First-principles data

gas-phase dissociative ionization e⁻ + TeMe(NCO) → Te(NCO)⁺ + CH3 + 2 e⁻; PBE0-D3(BJ)//ωB97X-D3(BJ) (remark: not checked against measurements); 0 K thermochemical threshold energy: 10.90 eV
the gas-phase dissociative ionization e⁻ + SiFClBr2 → SiClBr2⁺ + F + 2 e⁻; B2GP-PLYP-D3(BJ)//ωB97X-D3(BJ) (remark: not checked against measurements); 0 K thermochemical threshold energy: 14.03 eV